Formula	Case	Theory	Remark	Result
m-ZrO2	H in an interstitial position paired with the O vacancy, charge 0, at a 3-fold site of O, C1 symmetry	RPBE at r2SCAN's lattice	the H fills the vacancy	average distance between the defect H atom and 3 neighboring Zr atoms 2.135 Å
amorphous phase of In-Ga-Zn-O with 3:1:2 cation stoichiometry	Zn atom (bonded to 5 O; to 4 O without the defect; 3.43 Å from the defect) at an O vacancy holding one H (charge +1; as H on metal; the missing O was bonded to 1 In, 1 Ga and 2 Zn; nearest metals Ga at 1.7 Å, In at 2.2 Å, Zn at 2.9 Å, Zn at 3.0 Å and Zn at 3.0 Å)	r²SCAN	such values missed their lab check; a learned potential made the glass; includes a lasting rearrangement of the glass	C_Q (e²qQ/h) of ⁶⁷Zn -22.6 MHz; electric-field-gradient (EFG) asymmetry η 0.24
single Pb atom on freestanding pristine monolayer 1H-WS2	where it lands, in a periodic sheet of 81 atoms	r2SCAN+rVV10	-	highest occupied eigenvalue aligned to the electrostatic vacuum potential on the atom's side -4.43 eV; lowest unoccupied eigenvalue aligned to the electrostatic vacuum potential on the atom's side -3.84 eV
a-SiO2 slab with 4.1 surface OH per nm²	N,N-dimethylaniline adsorbed, 1.45 nm² cell, gas at 10 Pa	transition-state theory on ωB97M-V//r2SCAN+rVV10	not checked against measurements; one patch of a glass that a learned potential made; the slab has a lower form	log10 of the equilibrium fractional coverage by the intact molecule at 250 °C, ignoring reactions -3.6
bare copper(111)	reaction HfCl4 → HfCl3* + Cl* at a full inhibitor layer of iodoethane (bound by EtI → C2H5* + I*; 2.7 per nm²), less one molecule per cell,, 1.48 nm² cell	r2SCAN+rVV10	-	transition-state Hf–Cl distance (reacting atoms) 3.48 Å; transition-state Cl–Cu distance (reacting atoms) 2.44 Å
low-density amorphous structure of InGaZnO4 at 5.53 grams per cubic centimetre	Zn atom (neighbours O at 1.95, 1.96, 1.98 and 2.09 Å; nearest metal Zn at 2.89 Å; 2.54 Å from the defect) at interstitial H (charge +1; as a hydroxyl; nearest metals Zn at 2.5 Å, In at 2.6 Å, Zn at 2.6 Å, Ga at 2.7 Å and Zn at 2.9 Å)	r²SCAN	not checked against measurements; a learned potential made the glass; the structure isn't a minimum in HSE06; includes a lasting rearrangement of the glass; without the cell's charged background, about 0.2 eV higher per unit of positive charge; with the core hole its sign may differ	ΔEB(Zn 1s, initial state) with respect to the pristine-film Zn average 0.57 eV; initial-state contribution to the Zn 1s binding energy shift, referenced to the same atom with no defect present 0.35 eV
gas-phase negative ion formation via e⁻ + SbOBr2 → SbOBr⁻ + Br	-	r2SCAN-D4//ωB97X-D3(BJ)	not checked against measurements	thermochemical reaction threshold ΔE(0 K) -0.66 eV
wurtzite GaN co-doped with Zn (6.25% of cation sites) and W (2.08% of cation sites)	stress-free, one quasi-random Ga44Zn3WN48 cell	HSE06	this method missed its lab check	calculated band-gap energy (counting any defect levels) 2.57 eV